[optB88-vdW] C5GeSi5Sn (Cm, No. 8) (remark: doubtful: it includes the strain energy of another functional's geometry): heat of formation = 0.58 eV per atom
[PET-OMAD-S (machine-learned potential)] Ga3In3S3Se2Te, freestanding sheet: heat of formation = -0.49 eV per atom
[rev-vdW-DF2] Fe2PBr (P4mm): heat of formation = -0.09 eV per atom
[PBEsol] AlCoSbZr6 (P-62m, No. 189): heat of formation = -0.48 eV per atom
[MACE-MPA-0+D3(BJ) (machine-learned potential)] Ga3SeTe2 (Cm, No. 8): heat of formation = -0.40 eV per atom
[r2SCAN] Fe3Ge2HfMn3Si4 (P1, No. 1) (remark: not the ground state; doubtful: it includes the strain energy of another functional's geometry): heat of formation = -0.33 eV per atom
[MS2] gamma′-AlCo3 (remark: doubtful: it includes the strain energy of another functional's geometry): heat of formation = -0.33 eV per atom
[SevenNet-l3i5+D3(BJ) (machine-learned potential)] LaYO2I2 (Imma): heat of formation = -2.96 eV per atom
[PBE] Ge3C (R3m): heat of formation = 0.56 eV per atom
[r2SCAN+D3(BJ)] orpiment (diarsenic trisulfide): heat of formation = -0.23 eV per atom [lab value: formation enthalpy -85.8 kJ/mol (α, orpiment, 298.15 K)]
[PET-OMat-S (machine-learned potential)] Ge2S5Sc2 (P-3m1, No. 164) (remark: doubtful: it includes the strain energy of another functional's geometry): heat of formation = -1.10 eV per atom
[PBEsol] NiSiAs (F-43m) (remark: doubtful: it includes the strain energy of another functional's geometry): heat of formation = -0.19 eV per atom
[LAK] wurtzite cadmium(II) selenide (P63mc, No. 186) (remark: doubtful: it includes the strain energy of another functional's geometry): heat of formation = -0.76 eV per atom [lab value: formation enthalpy -136.6 kJ/mol (α, 298.15 K, emf)]
[PBEsol] ordered Si0.25Ge0.75O2 (P1, No. 1): heat of formation = -1.91 eV per atom
[PBE] AlAs2Ga5P4 (P3m1, No. 156) (remark: doubtful: it includes the strain energy of another functional's geometry): heat of formation = -0.40 eV per atom
[MACE-MPA-0+D3(BJ) (machine-learned potential)] zinc aluminate spinel (Fd-3m, No. 227): heat of formation = -2.84 eV per atom [lab value: formation enthalpy -2067 kJ/mol (cubic)]